Calculated properties

compound & space group & functional & remark & formation energy per atom [eV/atom] \\
\hline
RuCoIr₂Si₂ & P3m1 & PET-OMat-S (machine-learned potential) & - & -0.38 \\
Pb2CdS3 & I4/mmm & PBEsol & - & -0.52 \\
CdAg₂GeS₂Se₂ & Fmm2 & PBEsol & - & -0.30 \\
AsSe₂ & R3̄m & HSE06+D3(BJ) & - & 0.02 \\
AsSbSTe₂ & Cm & PET-OMat-S (machine-learned potential) & doubtful: it relaxed to a cell whose proportions differ from the given one's by over 8% & 0.06 \\
V2TaMn3 & P4/mmm & PBEsol & - & -0.27 \\
Pd₈Si₂Bi & C2/m & vdW-DF3-opt2 & doubtful: it includes the strain energy of another functional's geometry & -0.48 \\
ZrLu₃As₄ & Cmmm & rev-vdW-DF2 & - & -1.39 \\